crystal; case; functional; result
single Rh-for-Si substitution 5.0 Å under the mixed Ni–Si termination of NiSi(010); b < a < c setting; rev-vdW-DF2; "perpendicular height of rhodium measured from the outermost atoms of the clean surface -4.81 angstrom; Δr(Rh) relative to the lattice site 0.33 angstrom; distance between Rh and the closest Si atom 2.41 angstrom; distance between Rh and the closest Ni atom 2.45 angstrom; q_Bader(Rh) -0.43 e; maximum host-atom displacement 0.47 angstrom"
Rh in place of one Si atom 5.1 Å below the Si-terminated PtSi(011) surface; axes b < a < c; rev-vdW-DF2; "perpendicular height of rhodium measured from the outermost atoms of the clean surface -5.06 angstrom; Δr(Rh) relative to the lattice site 0.32 angstrom; distance between Rh and the closest Si atom 2.35 angstrom; distance between Rh and the closest Pt atom 2.66 angstrom; q_Bader(Rh) -0.45 e; maximum host-atom displacement 0.53 angstrom"
single Rh-for-Si substitution 4.4 Å under the mixed Co–Si termination of CoSi(100); -; rev-vdW-DF2; "perpendicular height of rhodium measured from the outermost atoms of the clean surface -4.34 angstrom; Δr(Rh) relative to the lattice site 0.11 angstrom; distance between Rh and the closest Co atom 2.52 angstrom; distance between Rh and the closest Si atom 2.57 angstrom; q_Bader(Rh) -0.49 e; maximum host-atom displacement 0.31 angstrom"